Q: What does r2SCAN meta-GGA give for RbSb2F7 [C2/m, monoclinic]?
A: The net magnetization is 0.0 μB per atom.

Q: What does r²SCAN+rVV10 give for Al3LuSe6 [P-31c, trigonal]?
A: The net magnetization is 0.0 μB per atom.

Q: What does r²SCAN+rVV10 give for AlCuGe2P4 [I-4, tetragonal]?
A: The net magnetization is 0.0 μB per atom.

Task: estimate the r²SCAN+rVV10 result for Sn3Cs4Br12 [P4/m, tetragonal].
Answer: net magnetization 0.0 μB per atom

Q: What does vdW-DF3-opt2 give for SnNa2Br6 [P-31m, trigonal]?
A: The net magnetization is 0.0 μB per atom.

Task: estimate the r2SCAN meta-GGA result for PbThLi2 [Fm-3m, cubic].
Answer: net magnetization 0.0 μB per atom

Task: estimate the DFT (PBEsol) result for Ti5Sb3 [P63/mcm] (remark: the magnetic order is undecided).
Answer: net magnetization 0.1 μB per atom

Task: estimate the r2SCAN meta-GGA result for ReHfNaH6 [F-43m, cubic].
Answer: net magnetization 0.0 μB per atom

Task: estimate the r2SCAN meta-GGA result for SnBaAs [P4/nmm, tetragonal].
Answer: net magnetization 0.0 μB per atom

Q: What does r2SCAN meta-GGA give for Sr3Lu2O6 [R-3c]?
A: The net magnetization is 0.0 μB per atom.

Q: What does r²SCAN+U+rVV10 give for BeCrF4 [C2/c] (remark: the magnetic order is undecided)?
A: The net magnetization is 0.7 μB per atom.

Task: estimate the r2SCAN meta-GGA result for Rb3SbO4 [I-42m, tetragonal].
Answer: net magnetization 0.0 μB per atom